Simulation summary

r2SCAN meta-GGA gives NbPt2 (Immm) a formation energy of -0.77 eV/atom.
r2SCAN meta-GGA gives Ta2GeB (P63/mmc) a formation energy of -0.55 eV/atom.